We ran ωB97M-V//r2SCAN+rVV10 on the reaction Zn* + F* + HCl(g) → ZnCl* + HF(g) at a top Zn atom (originally bonded to 4 F and 1 O) on fluorinated wurtzite ZnO(10-10) with 11.9 F/nm² (simulation cell with a 1.34 nm² cross-section parallel to the surface) (remark: not checked against measurements; the surface is metastable, as it has a lower form) and found that its reaction energy of the ligand's uptake is -0.57 eV.
When the reaction La* + F* + SiCl4(g) → LaCl* + SiFCl3(g) at a top La atom (originally bonded to 9 F) on LaF3(0001) slab (simulation cell with a 1.33 nm² cross-section parallel to the surface) is calculated with HSE06-D3(BJ)//r2SCAN+rVV10 (remark: not checked against measurements), the reaction energy of the ligand's uptake is -0.73 eV.
We ran HSE06-D3(BJ)//r2SCAN+rVV10 on the reaction Sn(hfac)3* + F* + Hhfac(g) → Sn(hfac)4* + HF(g) at a top Sn atom (originally bonded to 6 F) on SnF4(001) slab (simulation cell with a 1.65 nm² cross-section parallel to the surface) (remark: not checked against measurements; a state may be metastable; crowded by its periodic images) and found that its reaction energy of the ligand's uptake is 1.36 eV.
We ran r2SCAN+rVV10 on the reaction AlBr* + F* + HBr(g) → AlBr2* + HF(g) at a top Al atom (originally bonded to 5 F) on alpha-AlF3 (01-12), 5-fold coordinated site (simulation cell with a 1.92 nm² cross-section parallel to the surface) (remark: not checked against measurements; a state may be metastable) and found that its reaction energy of the ligand's uptake is 0.57 eV.
When the reaction Si* + Hacac(g) → Si(acac)* + H* (on O) at a top Si atom (originally bonded to 4 O) on amorphous SiO2 with 1.4 free OH per nm² (1.45 nm² cell) is calculated with rev-vdW-DF2//r2SCAN+rVV10 (remark: not checked against measurements; one patch of a glass that a learned potential made; the site is in a strained three-membered ring; the surface is metastable, as it has a lower form), the reaction energy of the ligand's uptake is -1.27 eV.
When the reaction Mg(CF3COO)* + Cl* + CF3COOH(g) → Mg(CF3COO)2* + HCl(g) at a top Mg atom (originally bonded to 5 Cl) on MgCl2(10-14) slab (simulation cell with a 1.56 nm² cross-section parallel to the surface) is calculated with ωB97M-V//r2SCAN+rVV10 (remark: not checked against measurements), the reaction energy of the ligand's uptake is -0.15 eV.
We ran ωB97M-V//r2SCAN+rVV10 on the reaction AlCl3* + pyridine(g) → AlCl3(py)* (py = pyridine) at a top Al atom (originally bonded to 3 O) on uncovered amorphous Al2O3 surface (simulation cell with a 1.11 nm² cross-section parallel to the surface) (remark: not checked against measurements; a state may be metastable; one patch of a glass that a learned potential made) and found that its reaction energy of the ligand's uptake is -1.34 eV.
We ran RPBE//r2SCAN+rVV10 on the reaction Hf(OCH3)* + F* + Si(CH3)3(OCH3)(g) → Hf(OCH3)2* + SiF(CH3)3(g) at a top Hf atom (originally bonded to 5 F and 1 O) on amorphous HfO2 with 6.7×10¹⁴ F atoms/cm² (simulation cell with a 1.19 nm² cross-section parallel to the surface) (remark: not checked against measurements; one patch of a glass that a learned potential made; the surface is metastable, as it has a lower form) and found that its reaction energy of the ligand's uptake is -0.22 eV.